[PBEsol] Au7 Bi1 (#225), Sb incorporated on the Bi sublattice, substitution level 1/4: substitutional energy = -0.26 eV
[PBEsol] NiCr2O4 (I41/amd), Al substituting for Ni, 1 in 4 (remark: doubtful): substitutional energy = -4.18 eV
[PBEsol] CaTi2O4 (Cmcm), Se substituting for O (next to 2 Ca and 3 Ti), 1 in 24: substitutional energy = 6.04 eV
[r2SCAN] Ca1 Mg1 P1 (#139), Pb incorporated on the Mg sublattice, substitution level 1/10: substitutional energy = 1.42 eV
[r²SCAN+rVV10] cadmium dibromide (CdBr2), Zn incorporated on the Cd sublattice in a sheet, substitution level 1/12: substitutional energy = 0.30 eV
[r²SCAN+rVV10] Ta2CrRu (Fm-3m), Au substituting for Ru, 1 in 8: substitutional energy = 2.31 eV
[r²SCAN+rVV10] Ga1 N4 Sc2 Y1 (#6), Mg incorporated on the Sc sublattice (site 2 of 2), substitution level 1/8: substitutional energy = 3.76 eV
[PBEsol] akimotoite (magnesium metasilicate) (#148), Re incorporated on the Mg sublattice, substitution level 1/14: substitutional energy = 8.40 eV
[optB88-vdW] Fe1 Hf2 V3 (#166), Zr incorporated on the Hf sublattice, substitution level 1/8 (remark: doubtful: it includes the strain energy of another functional's geometry): substitutional energy = 0.11 eV
[r2SCAN] Co8 Si1 (#139), Zn incorporated on the Co sublattice (next to 11 Co and 1 Si), substitution level 1/24: substitutional energy = 0.32 eV
[r²SCAN+SOC] α-silver aluminium oxide, Nb incorporated on the Al sublattice, substitution level 1/13: substitutional energy = 3.33 eV
[HSE06] In2Ga2PAs3 (Pm), N substituting for As (site 6 of 6), 1 in 12 (remark: doubtful: it includes the strain energy of another functional's geometry): substitutional energy = 2.06 eV